Simulation summary

According to ωB97M-V//ωB97X-D3(BJ), gaseous NbF4(OtBu) (name: (tert-butoxo)tetrafluoroniobium) has a C 2p character of the vertically ionized orbital of 42 %, an O 2p character of the vertically ionized orbital of 37 %, a H 1s character of the vertically ionized orbital of 8 %, a F 2p character of the vertically ionized orbital of 6 % and a root-mean-square radius of the orbital emptied on vertical ionisation of 1.8 Å.